At the DFT (r2SCAN) level, Sr$_{3}$(AsO$_{4}$)$_{2}$ (No. 166) shows a rate of change of the band gap with pressure of 65.3 meV/GPa, a calculated volumetric deformation potential of the energy gap of -5.91 eV, a calculated direct-gap volume deformation potential a$_{V}$ of -4.88 eV and an incompressibility K of 90.5 GPa.
According to DFT (r2SCAN), K$_{3}$Sn(HF$_{2}$)F$_{6}$ (No. 15) has an electron effective mass along a direction 3° from the reciprocal axis c* of 0.77 m_e, a conduction-band effective mass at 3° from the a axis of 0.82 m_e and a conduction-band effective mass along b of 0.87 m_e.
According to DFT (r2SCAN), Sr$_{4}$PdPt (No. 123) has a volume of 33.8 Å^3/atom.
According to r2SCAN shifted to the HSE06 gap, Ca$_{2}$GeP$_{2}$ (No. 36) has a n (E ∥ a, λ = 589 nm) of 4.20, an index of refraction for b-polarized light (589 nm) of 4.06 and a refractive index at 589 nm for light polarized along c of 3.94.
At the hybrid DFT (HSE06) level, CrNb$_{2}$O$_{6}$ (No. 136) shows a calculated bandgap of 1.02 eV.
At the r2SCAN+rVV10 level, Fr$_{2}$CaCl$_{4}$ (No. 139) shows a conduction-band effective mass of 0.40 m_e.
At the DFT (r2SCAN) level, YZrSn (No. 129) shows a magnetic moment at the Zr site of 0.12 μ_B.
According to r2SCAN+U, Tl$_{4}$PaU$_{3}$O$_{12}$ (No. 229) has an abs(m$_{spin}$) on U (SOC) of 0.86 μ_B.
At the DFT (r2SCAN) level, LiCuTe (No. 129) shows a shortest Cu–Te bond length of 2.67 Å and a shortest Li–Te bond length of 2.89 Å.
At the r2SCAN+rVV10 level, Ga2ZrF6 (C2/m) shows an a-axis hole effective mass of 0.34 m_e and an effective mass of holes in the b direction of 0.74 m_e.
According to DFT (r2SCAN), SrMnPdGe$_{2}$ (No. 119) has an elastic shear modulus of 46.4 GPa, a modulus of elasticity of 116 GPa, a ν of 0.25, a crystal density of 6.61 g/cm³, an incompressibility K of 78.1 GPa and a universal anisotropy factor A$_{U}$ of 0.19.
At the DFT (r2SCAN) level, BaCu$_{2}$Zn$_{3}$ (No. 191) shows a volume of 18.5 Å^3/atom.